{"compound": "bare TiN(100)", "system": "recoil ejection of N from the surface, kick along the outward normal to the N atom, which has 5 N-Ti bonds to the surface and is outermost, 0.71 nm² cell at 0 K, one trajectory after a recoil of 9.635 eV", "method": "r2SCAN molecular dynamics", "sphere-integrated magnetic moment on the N after 4.76 fs [μ_B]": 0.00, "sphere-integrated magnetic moment on the N after 9.96 fs [μ_B]": 0.00, "sphere-integrated magnetic moment on the N after 14.99 fs [μ_B]": 0.00, "sphere-integrated magnetic moment on the N after 22.7 fs [μ_B]": 1.05, "sphere-integrated magnetic moment on the N after 33.5 fs [μ_B]": 1.45, "sphere-integrated magnetic moment on the N after 45.77 fs [μ_B]": 1.66}
{"compound": "a 3-atom Sn cluster on hydroxylated α-Al2O3(0001), with 15.3 bridging OH per nm²", "system": "lowest form found, unreacted with the surface", "method": "rev-vdW-DF2", "remark": "the same calculation in r2SCAN+rVV10 missed its lab check; the program warned about an electronic state", "average binding energy per atom of the supported cluster, free-atom reference (positive = bound) [eV]": 2.20}
{"compound": "WO3", "space_group": "P21/c", "system": "interstitial C, with the pure elements as reservoirs", "method": "rev-vdW-DF2 with HSE06 band edges", "remark": "a lower state may be missing; not checked against measurements", "midgap formation energy [eV]": -2.90, "lowest-formation-energy charge state at midgap [e]": 4}
{"compound": "Si_3≡Si• centre near the interface of SiO2 on Si0.75Ge0.25(001) strained to Si", "system": "0.8 angstroms inside the Si0.75Ge0.25 from interface 2", "method": "HSE06 hybrid DFT", "remark": "one site in one model; this method failed its lab check on Si and SiC", "vertical charge transition level above the Si0.75Ge0.25 VBM (charge 0 → -1) [eV]": 0.89, "energy gained by relaxing the defect in charge state -1 from the geometry of charge state 0 [eV]": 0.20, "vertical charge transition level above the Si0.75Ge0.25 VBM (charge -1 → 0) [eV]": 0.37, "energy gained by relaxing the defect in charge state 0 from the geometry of charge state -1 [eV]": 0.31, "total mass-weighted displacement, 0/-1 [amu^½ Å]": 2.4}